Computed values

[r2SCAN meta-GGA] cubic CoRu₃Si₄ (100) surface (Im3̄m): E_vac − EF = 4.61 eV
[r2SCAN+rVV10] tetragonal Lu₅Ag₂Sb (114) surface (I4/mcm): E_vac − EF = 3.41 eV
[GGA-PBEsol] tetragonal CsSc₃Ru₂Sn (001) surface (I4/mmm): E_vac − EF = 1.30 eV
[r2SCAN meta-GGA] Hf4ReMnIr2 (R-3m), (11-20) surface, no spin: E_vac − EF = 4.49 eV
[r2SCAN meta-GGA] Ni7PdSi8 (P-1), (-111) surface, no spin: E_vac − EF = 4.60 eV
[r2SCAN meta-GGA] orthorhombic Y₂Ru₂Sn (001) surface (Immm): E_vac − EF = 2.48 eV
[r2SCAN meta-GGA] rhombohedral La₁₃Ir₃O₂₄ (32̄1̄2) surface (R3̄): E_vac − EF = 3.68 eV
[r2SCAN meta-GGA] L10 NiPt (100) surface (P4/mmm): E_vac − EF = 4.74 eV
[r2SCAN meta-GGA] orthorhombic Nb₅Co (151) surface (Cmmm), nonmagnetic calculation: E_vac − EF = 4.11 eV
[r2SCAN meta-GGA] tetragonal Ca₅Si₃ (102) surface (I4/mcm): E_vac − EF = 2.97 eV
[r2SCAN+rVV10] hexagonal GeTe₂ (101̄0) surface (P6₃mc): E_vac − EF = 4.98 eV
[r2SCAN meta-GGA] monoclinic VRh₄Cu₃ (100) surface (C2/m): E_vac − EF = 4.89 eV